crystal	case	functional	remark	result
abstraction reaction SiH(CH₃)₃ + CH₃ → Si(CH₃)₃ + CH₄ in the gas phase	-	PW6B95-D3(BJ)//ωB97X-D3(BJ)	the same calculation in ωB97M-V missed its lab check on activation energies	activation enthalpy at 298 K (from separated reactants, doublet path) 25.3 kJ/mol
the gas-phase silylation VCl4 + SiH2Cl2 → V(SiHCl2)Cl3 + HCl	-	r2SCAN-D4//ωB97X-D3(BJ)	not checked against measurements; spin-contaminated	activation enthalpy at 298 K (from separated reactants, doublet path) 154.5 kJ/mol
the gas-phase protolysis MoO2I2 + H2O2 → MoO2(OOH)I + HI	-	r2SCAN-D4//ωB97X-D3(BJ)	the same calculation in ωB97M-V missed its lab check on activation energies	activation enthalpy at 298 K (from separated reactants, singlet path) 22.0 kJ/mol
gas-phase ligand-exchange reaction BH(CH₃)₂ + SiH₄ → BH₂CH₃ + SiH₃CH₃	-	ωB97M-V//ωB97X-D3(BJ)	not checked against measurements	activation enthalpy at 298 K (from separated reactants, singlet path) 92.9 kJ/mol
abstraction reaction SnCl₄ + SiCl₃ → SnCl₃ + SiCl₄ in the gas phase	-	PW6B95-D3(BJ)//ωB97X-D3(BJ)	the same calculation in ωB97M-V missed its lab check on activation energies	activation enthalpy at 298 K (from separated reactants, doublet path) -2.1 kJ/mol
gas-phase ligand-exchange reaction SiHCl₃ + SiH₄ → SiH₂Cl₂ + SiH₃Cl	-	PW6B95-D3(BJ)//ωB97X-D3(BJ)	not checked against measurements	activation enthalpy at 298 K (from separated reactants, singlet path) 177.2 kJ/mol
gas-phase addition MoO2(acac)2 + Si2H6 → MoO(SiH3O)(SiH3)(acac)2	acac: acetylacetonate	PW6B95-D3(BJ)//ωB97X-D3(BJ)	not checked against measurements; a lower saddle may exist	activation enthalpy at 298 K (from separated reactants, singlet path) 148.1 kJ/mol
the gas-phase protolysis Ga(CH3)(NH2)2 + NH3 → Ga(NH2)3 + CH4	-	PBE0-D3(BJ)//ωB97X-D3(BJ)	the same calculation in ωB97M-V missed its lab check on activation energies	activation enthalpy at 298 K (from separated reactants, singlet path) 95.8 kJ/mol
gas-phase reaction Hf(CH3O)3Cp + SiH(OSiH3)3 → HfH(CH3O)3 + Si(OSiH3)3(cyclo[CHCHCHCHCH])	second reactant: a molecular model of a hydride; surface modeled: silica	PW6B95-D3(BJ)//ωB97X-D3(BJ)	not checked against measurements; the saddle lies below the separated products; another of the model's groups binds in the highest saddle, which may lie too low	activation enthalpy at 298 K (from separated reactants, singlet path) 91.1 kJ/mol
the gas-phase protolysis WCl6 + PH3 → W(PH2)Cl5 + HCl	-	CCSD(T)//ωB97X-D3(BJ)	the same calculation in ωB97M-V missed its lab check on activation energies; its basis overbinds saddles with such heavy atoms, so the barrier is probably too low	activation enthalpy at 298 K (from separated reactants, singlet path) 118.0 kJ/mol
gas-phase protolysis Ti(N(CH3)2)4 + (CH3)2NNH2 → Ti(CH3N(CH3)NH)(N(CH3)2)3 + HN(CH3)2	-	r2SCAN-D4//ωB97X-D3(BJ)	the same calculation in ωB97M-V missed its lab check on activation energies	activation enthalpy at 298 K (from separated reactants, singlet path) 21.6 kJ/mol
the gas-phase ligand exchange V(N(CH3)2)4 + SiH2Cl2 → V(N(CH3)2)3Cl + SiH2ClN(CH3)2	-	PW6B95-D3(BJ)//ωB97X-D3(BJ)	not checked against measurements; part of the path wasn't followed, so the barrier may be higher	activation enthalpy at 298 K (from separated reactants, doublet path) 12.4 kJ/mol
gas-phase conversion of TaF₅ to Ta(CH₃CH₂O)F₄ via protonolysis by CH₃CH₂OH with release of HF	-	PW6B95-D3(BJ)//ωB97X-D3(BJ)	the same calculation in ωB97M-V missed its lab check on activation energies; the saddle lies below the separated products	activation enthalpy at 298 K (from separated reactants, singlet path) -12.2 kJ/mol
gas-phase conversion of GeCl₄ to GeCl₃OOH via protonolysis by H₂O₂ with release of HCl	-	r2SCAN-D4//ωB97X-D3(BJ)	the same calculation in ωB97M-V missed its lab check on activation energies	activation enthalpy at 298 K (from separated reactants, singlet path) 72.3 kJ/mol
gas-phase oxidative addition Ru(cymene) + H2S → RuH(cymene)(SH)	cymene: p-cymene	r2SCAN-D4//ωB97X-D3(BJ) (ωB97X-V for some structures)	the same calculation in ωB97M-V missed its lab check on activation energies; spin-contaminated	activation enthalpy at 298 K (from separated reactants, singlet path) -77.3 kJ/mol
gas-phase protolysis WH2Cp2 + CH3SH → WH2(CH3S)Cp + CpH	-	ωB97M-V//ωB97X-D3(BJ)	this method missed its lab check on activation energies; the saddle lies below the separated products; part of the path wasn't followed, so the barrier may be higher	activation enthalpy at 298 K (from separated reactants, singlet path) 147.2 kJ/mol